Calculations on Mg_Ga-H_i in beta-Ga2O3 (space group No. 12) with PBE0 yield a transition level above valence band (+1/0) of 0.88 eV.
With r²SCAN, we obtain for the (20-1) facet of monoclinic Tc2P3 (space group No. 12) (top layer P, then Tc and, on the other side, top layer TcP, then TcP) a mean surface energy of 1.96 J/m² and a mean tensile surface stress averaged over directions of 1.2 N/m.
Calculations on N on O's site next to a vacancy of La in hexagonal La2O3 (space group P-3m1) with PBE0 (remark: the host may rearrange around N_O–v_La(0)) yield a transition level above valence band (+1/0) of 2.87 eV and a transition level above valence band (0/-3) of 3.10 eV.
With HSE06, we obtain for a random solid solution of NixZn1−xTiO3 (x = 0.25) (space group No. 148) a calculated band gap of 4.41 eV.